Simulation summary

| Formula | Symmetry | System | experimental value | Theory | Remark | E_form [eV/atom] |
|---|---|---|---|---|---|---|
| Sr2Ga2Bi | Cmmm | - | - | DFT-PBEsol | - | -0.6 |
| ZnRhCo2C | P4/mmm | - | - | mBEEF | doubtful: it includes the strain energy of another functional's geometry | 0.0 |
| chalcopyrite CdSiP₂ | - | - | formation enthalpy = -108.8 kJ/mol | DFT-PBEsol | - | -0.2 |
| monoclinic Zr₃PdNi₃As₄ | Pm | - | - | DFT-r2SCAN | - | -0.9 |
| PtAgIr6 | P4/mmm | - | - | DFT-r2SCAN | - | 0.3 |
| trigonal ordered Mg₀.₂₅Zn₀.₇₅S | P3m1 | - | - | vdW-DF-cx | - | -1.0 |
| triclinic C₅H₅NTe₃ | P1̄ | - | - | r2SCAN+D3(BJ) | - | 0.3 |
| GdScCu4 | P21/m | - | - | DFT-HSE06 | doubtful: it includes the strain energy of another functional's geometry | -0.2 |
| tetragonal Rb₄HfS₄ | I4̄2m | - | - | DFT-r2SCAN | - | -1.5 |
| rhombohedral ZrTaV₂O₆ | R3 | - | - | BEEF-vdW | doubtful: it includes the strain energy of another functional's geometry | -2.5 |
| hexagonal Zr₃Ru₃Si₂Ge | P6̄2m | P-62m order with 42% unlike pairs | - | PET-OMAD-S (machine-learned potential) | - | -1.0 |
| Cs2CaPb2Te4 | C2/m | - | - | DFT-r2SCAN | - | -1.1 |
| LaPd4Al3 | R-3m | - | - | OFR2 | doubtful: it includes the strain energy of another functional's geometry | -0.9 |
| orthorhombic Hf₂SSeTe₂ | Pmm2 | - | - | WC | doubtful: it includes the strain energy of another functional's geometry | -0.9 |
| Ta2MnS2Se4 | P3m1 | spins ferromagnetic | - | MS-B86bl | doubtful: it includes the strain energy of another functional's geometry | -0.6 |
| cubic YB₁₂ | Fm3̄m | - | - | DFT-r2SCAN | - | -0.3 |
| tetragonal Fe₃CoPtNi | P4mm | - | - | DFT-r2SCAN | doubtful: it includes the strain energy of another functional's geometry | -0.1 |
| hexagonal Nb₃GaC₂ | P6₃/mmc | - | - | PET-OMAD-S (machine-learned potential) | - | -0.6 |
| Pb3Sn2Se5 | I4/mmm | - | - | MACE-MPA-0 (machine-learned potential) | - | -0.5 |
| tetragonal ScAuAg | I4mm | - | - | DFT-HSE06 | - | -0.6 |
| HfZr3SnO10 | R3m | - | - | DFT-HSE06 | doubtful: it includes the strain energy of another functional's geometry | -3.2 |
| Mn3Ag5 | P2/m | - | - | BEEF-vdW | doubtful: it includes the strain energy of another functional's geometry | 0.3 |
| rhombohedral Au₃TeO₃F₃ | R3 | - | - | SevenNet-0 (machine-learned potential) | doubtful: it relaxed to a cell whose proportions differ from the given one's by over 8% | -0.7 |
| NaAg2YCl6 | R3 | - | - | DFT (LDA) | doubtful: it includes the strain energy of another functional's geometry | -1.7 |